Calculated properties

formula  symmetry  theory  mean energy of the longitudinal polar phonons [meV]
Ca3PN  Pnma, no. 62  r2SCAN  46
BiZrO4  P-1, no. 2  r2SCAN  64
dysprosium oxysulfide (Dy2O2S)  P-3m1, no. 164  r2SCAN  58
Cu2CdSiSe3S  Cm, no. 8  r2SCAN  26
AgAlTe2  Pmn21  r2SCAN+rVV10 and r2SCAN  29
praseodymium indate perovskite  -  r2SCAN  59
Cu2MgSiSe3S  Cm, no. 8  r2SCAN  38
Ba2PtZrO6  Fm-3m  r2SCAN  63
ordered In0.125Ga0.875As  F-43m, no. 216  r2SCAN  34
Al2SeO6  Pnnm, no. 58  r2SCAN  96
Zn2SnSiN4  Pmn21, no. 31  r2SCAN  81
Cd3BeTe4  P-43m  r2SCAN+rVV10 and r2SCAN  23
Hf2NiRuSb2  I-42d, no. 122  r2SCAN  31
BaYAgSe3  Cmcm, no. 63  r2SCAN+rVV10 and r2SCAN  23
Pb2GeS4  P21/c  r2SCAN+rVV10 and r2SCAN  23
I-copper tungsten selenide  -  r2SCAN+rVV10 and r2SCAN  28
La2WN4  Fddd  r2SCAN  51
Tl2TiGe3O9  P63/m  r2SCAN  42
NaCl-type barium sulphide  -  r2SCAN+rVV10 and r2SCAN  32
strontium iodide (SrI2)  Pnma, no. 62  r2SCAN+rVV10 and r2SCAN  18
CdSbP  C2, no. 5  r2SCAN+rVV10 and r2SCAN  15
B1 gallium(III) nitride  -  r2SCAN  83
Sr3TaAs3O  Pnma, no. 62  r2SCAN+rVV10 and r2SCAN  25
Cu2InBSe4  I-4, no. 82  r2SCAN  26